Simulation summary

Calculations on the (001) surface of KGaH₂ (Cmcm) (9.0 Å slab) with HISS (remark: doubtful: it includes the strain energy of another functional's geometry) yield a surface energy γ of 0.6 J m-2.

Calculations on selenium-site bromine (site 3 of 3) in TaW₃S₅Se₃ (P1) (1 in every 6 substituted) with rev-vdW-DF2 yield a D(E) averaged from about 0.4 eV below to about 0.4 eV above EF of 0.247 states/eV per atom.

Calculations on CuCNSe (R3m) with PBEsol yield a mh* (harmonic average over directions) of 0.466 m0.

With r2SCAN, we obtain for Ag substituting for Pb in Ca5Pb3 (P63/mcm) (1 in 12) an a-axis lattice constant of 9.382 angstrom, a cell length c of 6.935 angstrom, a mean dopant-site bond length (CN = 11) of 3.500 angstrom and a per-atom volume change ΔV/V0 of -0.554 %.

Calculations on the (010) surface of Pd₃Sb₂ (Ibam) (21.7 Å slab) with PBEsol yield an electron work function of 4.5 eV.

With AM05, we obtain for copper-site titanium in roquesite (CuInS₂) (25% Ti doping) (remark: doubtful: the moment doesn't fit the electron count, so bands are partly filled on this k-mesh) a total magnetic moment per cell of 2.221 μ_B and a maximum spin magnetic moment on a single atom of 1.350 μ_B.

With PBEsol, we obtain for MoIr₇ (Fm3̄m) an a-axis lattice constant of 7.676 angstrom.

With HSEsol, we obtain for the (110) surface of VO2 (Cmcm) (14.0 Å film) a calculated band gap of 1.4 eV. When bulk VO2 (phase not stated) is measured, the band gap is 0.61 eV (semiconducting phase, from analysis of transport data, electrical measurements).

Calculations on the (010) surface of HfTi₂N₂ (Immm) (6.1 Å slab) with HSE06 yield an electron work function of 2.9 eV.

With rev-vdW-DF2, we obtain for In₂Ga₄Te₅Se (Cm) an E_form of -0.3 eV per atom.

Calculations on the (010) surface of YWN₃ (C2/m) (5.3 Å slab) with MS-PBEl yield a calculated direct gap Eg,dir of 0.741 eV.

Calculations on the (112̄0) surface of In₃AlAs₂Sb₂ (P3m1) (8.8 Å slab) with HISS+SOC yield an electron affinity χ of 3.6 eV.